Simulation summary

* SnCSi (Imm2), +1.2% biaxial strain in the (001) plane: r²SCAN unit cell dimension a 3.567 Å, b-axis length 3.736 Å, c 15.64 Å, ρ_calc 5.061 g cm⁻³, mean NN distance 2.162 Å, shortest center-to-vertex distance in the C coordination polyhedron 2.032 Å
* tetragonal InGa₃P₂Sb₂ (P-4m2, No. 115), -2% (001) biaxial strain: HSE unit cell dimension a 4.096 Å, c 12.04 Å, ρ_calc 5.176 g cm⁻³, mean NN distance 2.503 Å, shortest center-to-vertex distance in the P coordination polyhedron 2.421 Å, first-shell P bond distance (max.) 2.549 Å